DFT results

bcc SF6 [Im-3m], at 2 GPa / HISS / calculated energy band gap 10.8 eV
GaAlAs2 [Pmm2] / vdW-DF-cx / calculated smallest direct gap 1.077 eV
CaSiTeO$_6$ [P$\bar{6}$c2] / AM05 / volume 12 Å³/atom
BeZn$_4$SeTe$_4$ [Imm2], ε$_{biax}$ = +1.5% in the (100) plane, all other strains zero / DFT-PBEsol (remark: doubtful) / static dielectric constant κ 11
BeCdZnS$_3$ [Cm] / PET-OMAD-S (machine-learned potential) / frequency of the highest optical mode at Γ in the computed cell 596.1 cm⁻¹
Ti2MoCN2 [I4/mmm] / DFT-PBEsol / D(E) averaged from about 0.2 eV below to about 0.2 eV above E$_F$ 0.430 states/eV per atom / shear modulus (VRH average) 186.3 GPa / E$_{VRH}$ 466.8 GPa / c$_{11}$ 580.3 GPa / c$_{12}$ 267.1 GPa / c$_{13}$ 129.2 GPa
Cd$_4$ZnS$_4$Se [R3m], (0001) in-plane biaxial strain of +2.4% / DFT-PBEsol / volume 25 Å³/atom
ordered HgS$_{0.5}$Se$_{0.5}$ [I$\bar{4}$2d] / PET-OMat-S (machine-learned potential) / c$_{44}$ 23.74 GPa / Hill-averaged Poisson ratio 0.343 / polycrystalline longitudinal sound velocity 2.971 km/s / transverse elastic wave velocity in the polycrystal 1.453 km/s / Debye temperature (elastic) 158.5 K
K$_2$Li$_4$AsSb [Pmm2] / DFT-PBEsol / volume 25 Å³/atom
HfNb$_2$MoO$_6$ [R3], using the HfV$_2$MoO$_6$ cell parameters / PET-OMat-S (machine-learned potential) (remark: without LO-TO splitting) / maximum zone-center phonon frequency (no LO-TO splitting) 583 cm⁻¹
ordered Ta$_{0.5}$Nb$_{0.5}$ [Fd$\bar{3}$m] / PET-OMAD-S (machine-learned potential) (remark: without LO-TO splitting) / maximum zone-center phonon frequency (no LO-TO splitting) 194 cm⁻¹
PNO$_2$Br$_6$ [C2/m] / HSE06+D3(BJ) / calculated energy band gap 1.6 eV
Zr6InZn [Pm-3] / DFT-PBEsol / bulk modulus B$_0$ 107 GPa
Cd$_3$GeN [Pm$\bar{3}$m], using the Mg$_3$GeN cell parameters / DFT-PBEsol / D(E) averaged from about 0.2 eV below to about 0.2 eV above E$_F$ 0.394 states/eV per atom
La5ScIn2N2 [I4/mmm] / SevenNet-0 (machine-learned potential) / volume 26 Å³/atom
NaLiCd3O4 [Cm] / DFT-PBEsol / Debye temperature (elastic) 249.5 K
MgRu$_2$ZnGa$_2$ [P$\bar{3}$m1] / PET-MAD-S 1.6 (machine-learned potential) / bulk modulus B$_0$ 139 GPa
GeSiCSn [R3m] / DFT-PBEsol / lowest zone-centre optic mode frequency (negative when imaginary) 86.69 cm⁻¹
HgMn$_3$SeTe$_3$ [P3m1] / DFT (r2SCAN) (remark: not the ground state) / volume 31 Å³/atom
CaIr$_2$SiGe [I4mm] / hybrid DFT (HSE06) / D(E) averaged from about 0.2 eV below to about 0.2 eV above E$_F$ 0.213 states/eV per atom / shear modulus (VRH average) 91.31 GPa / E$_{VRH}$ 225.9 GPa / c$_{11}$ 292.1 GPa / c$_{12}$ 103.8 GPa / c$_{13}$ 75.21 GPa
MgY$_2$Cu [Cmmm] / DFT-PBEsol / volume 24 Å³/atom
CeCoSi$_2$ [Cmcm] / rVV10 / volume 17 Å³/atom
ordered Sn$_{0.2}$Si$_{0.8}$ [Imma] / DFT (r2SCAN) / transverse elastic wave velocity in the polycrystal 3.846 km/s / Debye temperature (elastic) 449.3 K
NiAgCu$_3$ [R3m] / hybrid DFT (HSE06) (remark: doubtful) / volume 13 Å³/atom
PdNiF$_6$ [R$\bar{3}$], [0001], [11$\bar{2}$0] shear strain component = +1.5% / hybrid DFT (HSE06) / lowest zone-centre optic mode frequency (negative when imaginary) 137.7 cm⁻¹
SrAl2Te4 [I422] / DFT-PBEsol (remark: without LO-TO splitting) / maximum zone-center phonon frequency (no LO-TO splitting) 343 cm⁻¹
Li$_2$CaPbBr$_6$ [R3] / hybrid DFT (HSE06) / mass density 4.203 g/cm^3 / mean NN distance 2.744 angstrom / length of lattice vector a 7.210 angstrom / unit-cell edge length c 19.50 angstrom / ⟨d$_{NN}$⟩ (Li site, 6-fold coordination) 2.808 angstrom
Tl$_2$ZnF$_4$ [I4/mmm] / hybrid DFT (HSE06) / calculated smallest direct gap 4.795 eV
TlHHfF$_6$ [P1] / DFT-PBEsol / mass density 5.048 g/cm^3 / mean NN distance 1.757 angstrom / unit-cell edge length c 6.289 angstrom / ⟨d$_{NN}$⟩ (Hf site, 6-fold coordination) 2.018 angstrom
YPt2Cu [P4/mmm] / PET-OMat-S (machine-learned potential) / c$_{44}$ 57.27 GPa / Hill-averaged Poisson ratio 0.333 / polycrystalline longitudinal sound velocity 4.060 km/s / transverse elastic wave velocity in the polycrystal 2.032 km/s / Debye temperature (elastic) 264.1 K
Co$_2$Zn$_2$Ge [P$\bar{3}$m1] / DFT (r2SCAN) / volume 13 Å³/atom
MgZn$_4$S$_4$Se [Imm2] / optPBE-vdW / formation energy -1.0 eV/atom